Computed values

optB88-vdW gives MoSnW (space group I4/mmm) a density of states within about 0.2 eV of the Fermi energy of 0.348 states/eV per atom.
LAK gives CaAlNi4 (space group F-43m) (on the lattice of CaMgNi4) a density of states within about 0.2 eV of the Fermi energy of 0.761 states/eV per atom.
WC gives zinc silicon diarsenide (ZnSiAs2) (space group R3m) ((11-20) biaxial strain, ε∥ = +2%, ε⊥ = 0) a density of states within about 0.2 eV of the Fermi energy of 0.153 states/eV per atom and an average band velocity magnitude at EF of 4.174 10⁵ m/s.
DFT (PBEsol) predicts that CN3Ta2Ti2 (space group Pm) has a density of states within about 0.2 eV of the Fermi energy of 0.658 states/eV per atom, an electron spin polarization in an energy window around EF of 6.36 %, a polycrystalline shear modulus in the Voigt-Reuss-Hill approximation of 179.9 GPa, an aggregate Young's modulus Y (VRH) of 449.1 GPa, a maximum atom-resolved spin moment of 0.155 μ_B and a Poisson's ratio (Hill) of 0.248.
HISS gives La2Cu2I (space group P-6m2) a density of states within about 0.2 eV of the Fermi energy of 0.617 states/eV per atom.
DFT (PBEsol) gives AgMnO2 (space group C2/m) (-1% biaxial strain in the (100) plane) (remark: not the ground state) a density of states within about 0.2 eV of the Fermi energy of 0.151 states/eV per atom, an average band velocity magnitude at EF of 2.114 10⁵ m/s, an electron spin polarization in an energy window around EF of 17.07 %, a maximum atom-resolved spin moment of 3.296 μ_B, an E(ε) − E(0) of 1.403 meV/atom and a ⟨σ∥⟩ (tension positive) of -1.984 GPa.
DFT (PBEsol) gives Co3GePdSi3 (space group R3) a density of states within about 0.2 eV of the Fermi energy of 0.438 states/eV per atom, a polycrystalline shear modulus in the Voigt-Reuss-Hill approximation of 83.76 GPa, an aggregate Young's modulus Y (VRH) of 221.1 GPa, an elastic modulus C11 of 314.7 GPa, an elastic modulus C12 of 144.4 GPa and an elastic modulus C13 of 146.8 GPa.
HSE06 hybrid DFT predicts that Au2Pd3Zr (space group Cmmm) ((001) plane strained biaxially by -2%) has a density of states within about 0.2 eV of the Fermi energy of 0.289 states/eV per atom, an E(ε) − E(0) of 9.569 meV/atom and a ⟨σ∥⟩ (tension positive) of -4.843 GPa.
r2SCAN meta-GGA gives SSeZr4 (space group P-6m2) (remark: doubtful: the average over energy may be far from the value at the Fermi level itself, and can even change the other way) a density of states within about 0.2 eV of the Fermi energy of 0.493 states/eV per atom.
DFT (PBEsol) predicts that AlCuZr2 (space group I4/mmm) has a density of states within about 0.2 eV of the Fermi energy of 0.775 states/eV per atom, an average band velocity magnitude at EF of 3.986 10⁵ m/s, a polycrystalline shear modulus in the Voigt-Reuss-Hill approximation of 39.31 GPa, an aggregate Young's modulus Y (VRH) of 105.9 GPa, an elastic modulus C11 of 158.6 GPa and an elastic modulus C12 of 69.18 GPa.
DFT (PBEsol) predicts that Se4V (space group P4/mcc) has a density of states within about 0.2 eV of the Fermi energy of 0.315 states/eV per atom, a polycrystalline shear modulus in the Voigt-Reuss-Hill approximation of 34.58 GPa, an aggregate Young's modulus Y (VRH) of 86.23 GPa, an elastic modulus C11 of 127.2 GPa, an elastic modulus C12 of 28.57 GPa and an elastic modulus C13 of 17.87 GPa.
DFT (PBEsol) predicts that GaIr3Sc2 (space group R-3m) (at the lattice parameters of Y2Ir3Ga) has a density of states within about 0.2 eV of the Fermi energy of 0.710 states/eV per atom, a direction-averaged ωp of 3.816 eV, an unscreened plasma energy in the basal plane of 2.968 eV, a c-axis Drude plasma frequency of 5.106 eV, a direction-averaged ρλ of 13.58 10⁻¹⁶ Ω m² and a basal-plane ρλ of 19.24 10⁻¹⁶ Ω m².
r2SCAN+SOC predicts that CuHfSn (space group P63mc) (uniaxial strain ∥ [1-100]: +2%, transverse dimensions constant) has a density of states within about 0.2 eV of the Fermi energy of 0.345 states/eV per atom.
r2SCAN+SOC gives Al2BaCu2Mg (space group P-3m1) a density of states within about 0.2 eV of the Fermi energy of 0.421 states/eV per atom.
r2SCAN meta-GGA predicts that Al2C2TaTi3 (space group P3m1) has a density of states within about 0.2 eV of the Fermi energy of 0.348 states/eV per atom.
r2SCAN meta-GGA gives C2Nb3 (space group P4/mbm) a density of states within about 0.2 eV of the Fermi energy of 0.438 states/eV per atom, a polycrystalline shear modulus in the Voigt-Reuss-Hill approximation of 143.2 GPa, an aggregate Young's modulus Y (VRH) of 364.6 GPa, an elastic modulus C11 of 471.1 GPa, an elastic modulus C12 of 190.7 GPa and an elastic modulus C13 of 159.9 GPa.
N12 predicts that fcc platinum has a density of states within about 0.2 eV of the Fermi energy of 1.895 states/eV per atom and an average band velocity magnitude at EF of 4.024 10⁵ m/s.
PBEsol+SOC predicts that vanadium(IV) selenide (VSe2) (space group P42/mnm) has a density of states within about 0.2 eV of the Fermi energy of 0.863 states/eV per atom, a maximum atom-resolved spin moment of 0.253 μ_B and a max. abs. orbital moment on a single atom of 0.004 μ_B.
PBEsol+SOC predicts that AgPdTi2 (space group Fm-3m) has a density of states within about 0.2 eV of the Fermi energy of 1.573 states/eV per atom, a maximum atom-resolved spin moment of 0.376 μ_B and a max. abs. orbital moment on a single atom of 0.002 μ_B.
HSE06 hybrid DFT gives NbRu7 (space group Fmm2) a density of states within about 0.2 eV of the Fermi energy of 0.706 states/eV per atom.
HSE12s+SOC predicts that cubic perovskite BaMoO3 (space group Pm-3m) (-3% uniaxial strain along [111], other dimensions held) has a density of states within about 0.2 eV of the Fermi energy of 0.310 states/eV per atom, an E(ε) − E(0) of 11.98 meV/atom and a stress along the uniaxial loading direction (positive for tension) of -10.37 GPa.
r2SCAN meta-GGA gives Au2GaMg (space group P4/mmm) a density of states within about 0.2 eV of the Fermi energy of 0.267 states/eV per atom, a polycrystalline shear modulus in the Voigt-Reuss-Hill approximation of 11.60 GPa, an aggregate Young's modulus Y (VRH) of 33.52 GPa, an elastic modulus C11 of 148.6 GPa, an elastic modulus C12 of 66.73 GPa and an elastic modulus C13 of 92.55 GPa.
DFT-LDA predicts that GeNSc2 (space group P63/mmc) has a density of states within about 0.2 eV of the Fermi energy of 0.289 states/eV per atom.
HSEsol gives BaGe2 (space group R-3m) a density of states within about 0.2 eV of the Fermi energy of 0.150 states/eV per atom.